Simulation summary

Calculations on a (100) surface slab of Ca$_{2}$Pd$_{2}$Bi (approximately 8 Å thick, indexed in the unit cell of the ordered structure) with HSE06 yield a theoretical band gap of 0.00 eV.